CuAuF4 (space group P-1), (100) surface, ending in half a plane of Cu over F, from the bulk band edges | HSE06 hybrid DFT | electron affinity (EA): 5.27 eV
Gd(NO3)(OH)2 (space group No. 4), (10-1) slab, terminated by 2 O, with H beneath, from the bulk band edges | r2SCAN+rVV10 | electron affinity (EA): 3.08 eV